DFT results

BaCu2O4 (barium copper oxide) (Cmmm) | r2SCAN+U | mass per unit volume: 4.98 g cm⁻³ | energy relative to the most stable decomposition products: -24 meV atom⁻¹
NaLa8LuSi6O26 (P3) | DFT-r2SCAN | mass per unit volume: 5.44 g cm⁻³ | cohesive energy Ec: 6.82 eV/atom